formula  space group  theory  remark  energy of mixing from MgGeO3 and MgSnO3 in the Cmcm structure [meV/atom]
Mg2SnGeO6  C2/m, no. 12  r2SCAN meta-GGA  doubtful: the cell and its end members may not have kept one structure  12.74